We ran DD-r2SCANH on a phosphorus dopant on an oxygen site (site 7 of 8) in AgNb3O8 in Cm (1 in 24) and found that its calculated HOMO-LUMO energy gap ΔEHL is 1.780 eV, its total spin moment per cell is 1 Bohr magnetons and its largest on-site spin moment is 0.281 Bohr magnetons.